[DFT (LDA)] AlGaO3 (R3c): enthalpy of formation = -2.81 eV per atom
[MACE-MPA-0+D3(BJ) (machine-learned potential)] ZnTiAs2S8 (C2): enthalpy of formation = -0.45 eV per atom
[DFT-PBE] RuNiAl3 (I4mm) (remark: doubtful: it includes the strain energy of another functional's geometry): enthalpy of formation = -0.60 eV per atom
[DFT-PBEsol] VNbO4 (Pmma): enthalpy of formation = -2.47 eV per atom
[AM05] AgCdIn (Fmmm) (remark: doubtful: it includes the strain energy of another functional's geometry): enthalpy of formation = -0.02 eV per atom
[DFT-PBEsol] Ca4Zr4S7O5 (P1) (remark: doubtful: it includes the strain energy of another functional's geometry): enthalpy of formation = -2.36 eV per atom
[DFT-PBEsol] ordered PdSi0.25Ge0.75 (Pm): enthalpy of formation = -0.54 eV per atom
[SevenNet-l3i5 (machine-learned potential)] magnesium tantalate (MgTa2O6) (P4_2/mnm): enthalpy of formation = -2.86 eV per atom
[DFT (LDA)] ordered PtSe1.5Te0.5 (P3m1): enthalpy of formation = -0.32 eV per atom
[DFT-PBEsol] Cd2HgSe3 (P3m1): enthalpy of formation = -0.45 eV per atom
[DFT (LDA)] Si3H (P-3m1): enthalpy of formation = 0.01 eV per atom
[PBE+D3] monoclinic indium monoselenide, two-dimensional (2D) nanosheet, 1-layer-thick film (remark: doubtful: it includes the strain energy of another functional's geometry): enthalpy of formation = -0.39 eV per atom
[DFT-PBEsol] PdPt3Ge2Si2 (Pm): enthalpy of formation = -0.62 eV per atom
[DFT (LDA)] Zn3As2P4 (P-43m): enthalpy of formation = 0.12 eV per atom
[LAK] ordered Ge0.5Si0.5O2 (P2_1) (remark: doubtful: it includes the strain energy of another functional's geometry): enthalpy of formation = -2.41 eV per atom
[DFT-PBEsol] beta-molybdenum disilicide: enthalpy of formation = -0.58 eV per atom; vs experiment: MoSi2 (tetragonal, I4/mmm): formation enthalpy -131.8 kJ/mol, or -0.4553 eV/atom (298 K)